DFT results

At the r2SCAN on HSE06 geometries level, a V_N-V_B pair in cubic BN (charge +2, spin 1, about C3v symmetry, nucleus: B with 4 N at 1.53 to 1.58 Å, 1.53 Å from the atom with the most spin, mean of 3 alike) (remark: in a test radical the isotropic part was over 25% off the all-electron value) shows an isotropic ¹¹B hyperfine coupling a of -9.51 MHz and an axial ¹¹B hyperfine coupling b (A∥ = a + 2b) of 1.06 MHz.
According to DD-PBE0 on HSE06 geometries, a N_O-B_Si pair in α-quartz SiO₂ in P3₂21 (charge +1, spin 1/2, about C1 symmetry, nucleus: B with 2 O at 1.32 to 1.33 Å and 1 N at 1.54 Å, part of the defect, 1.54 Å from the atom with the most spin) has an isotropic ¹¹B hyperfine coupling a of -24.0 MHz, an axial ¹¹B hyperfine coupling b (A∥ = a + 2b) of 2.80 MHz, a quadrupole coupling eQVzz/h of ¹¹B of 3.65 MHz and a net spin on the atom (in its Voronoi cell) of -0.007 electrons.
At the r2SCAN on HSE06 geometries level, B on Si's site next to interstitial Fe in diamond cubic Si in Fd-3m (charge +1, spin 2, about Cs symmetry, nucleus: B with 4 Si at 2.10 to 2.17 Å and 1 Fe at 2.17 Å, part of the defect, 2.17 Å from the atom with the most spin) (remark: in a test radical the isotropic part was over 25% off the all-electron value) shows an isotropic ¹¹B hyperfine coupling a of -1.68 MHz and an axial ¹¹B hyperfine coupling b (A∥ = a + 2b) of 0.44 MHz.
According to DD-PBE0 on HSE06 geometries, an Oᵢ-B_C pair in 4H-SiC in P6₃mc (4H polytype, charge +2, spin 1/2, on the quasi-cubic site of C, about Cs symmetry, nucleus: B with 1 O at 1.32 Å and 2 Si at 1.96 Å, part of the defect and with the most spin) has an isotropic ¹¹B hyperfine coupling a of -15.6 MHz, an axial ¹¹B hyperfine coupling b (A∥ = a + 2b) of 25.2 MHz, a quadrupole coupling eQVzz/h of ¹¹B of 4.63 MHz and a net spin on the atom (in its Voronoi cell) of 0.263 electrons.
According to PBEsol on HSE06 geometries, a V_Ga-B_Ga pair in α-GaN (charge 0, spin 3/2, about C1 symmetry, nucleus: B with 4 N at 1.60 to 1.66 Å, part of the defect, 1.6 Å from the atom with the most spin) has an isotropic ¹¹B hyperfine coupling a of -5.74 MHz, an axial ¹¹B hyperfine coupling b (A∥ = a + 2b) of 0.79 MHz, a quadrupole coupling eQVzz/h of ¹¹B of -0.28 MHz and a net spin on the atom (in its Voronoi cell) of -0.005 electrons.